crystal  symmetry  method  result
Li2BaAs2  I4/mmm  r2SCAN  effective mass of holes in the a–b plane 0.52 m₀; hole eff. mass (c direction) 0.40 m₀
orthorhombic Na2CaPbF8  Pmmm  r2SCAN  b-axis hole effective mass 0.93 m₀; m*_h,a 16 m₀
rhombohedral CoHfF6  R-3  r2SCAN+U  hole eff. mass (c direction) 39 m₀
orthorhombic CsAgPu2S4  Cmcm  r2SCAN+rVV10  b-axis hole effective mass 0.54 m₀; hole eff. mass (c direction) 0.69 m₀; m*_h,a 0.82 m₀